Computed values

Ga$_{2}$InAl$_{3}$Te$_{6}$ [Cm] by DFT-r2SCAN -> mean nearest-neighbour (NN) distance of indium for a coordination number of 6 3.078 angstrom, mean nearest-neighbour (NN) distance of aluminum for a coordination number of 6 2.910 angstrom
InSc$_{5}$Sb$_{2}$Te$_{4}$ [P1] by DFT-r2SCAN -> mean nearest-neighbour (NN) distance of indium for a coordination number of 6 3.100 angstrom
InScCaO$_{4}$ [Cmc2$_{1}$] by DFT-HSE06 -> mean nearest-neighbour (NN) distance of indium for a coordination number of 6 2.197 angstrom
ScGa2InO6 [C2/c] by DFT-r2SCAN -> mean nearest-neighbour (NN) distance of indium for a coordination number of 6 2.192 angstrom
La2InGaO6 [C2/m] by DFT-HSE06 -> mean nearest-neighbour (NN) distance of indium for a coordination number of 6 2.147 angstrom, mean nearest-neighbour (NN) distance of gallium for a coordination number of 6 1.995 angstrom
InTl$_{3}$Te$_{2}$ [Cm] by DFT-PBEsol -> mean nearest-neighbour (NN) distance of indium for a coordination number of 6 3.184 angstrom, mean nearest-neighbour (NN) distance of thallium for a coordination number of 6 3.274 angstrom
InAlW$_{2}$O$_{8}$ [Pmmm] by DFT-r2SCAN -> mean nearest-neighbour (NN) distance of indium for a coordination number of 6 2.130 angstrom